Compound; Symmetry; Case; Theory; Result
Cu3Mg2OsO6; C2/m; -; r2SCAN+U; heat of formation -1.6 eV per atom
Ti2Mn4SnGe; P4/mmm; -; GGA-PBEsol; "maximum local magnetic moment 1.17 μ_B; magnetisation μ0M 0.44 T; absolute spin polarisation at the Fermi level 92 %; magnetic energy difference ΔE = E_other − EFM (lowest-energy other order) 33 meV per magnetic atom"
BaPF; P2221; -; r2SCAN meta-GGA; heat of formation -2.6 eV per atom
In18As15S4; R3; -; r2SCAN+rVV10; heat of formation -0.4 eV per atom
GaTi3N2; P63/mmc; -; r2SCAN meta-GGA; "density ρ 5.68 g/cc; energy above the lowest-energy combination of other phases 21 meV per atom; E_coh 5.93 eV per atom; total density of states (TDOS) at EF 0.58 per eV per atom"
(01-12) Be2NH surface; R-3m; -; r2SCAN meta-GGA; surface energy γ 0.8 J m-2
NaCl-type manganese mononitride; -; -; r2SCAN meta-GGA; heat of formation -0.6 eV per atom
Zr3O; R-3m; (22-43) surface; r2SCAN meta-GGA; work function φ 3.0 eV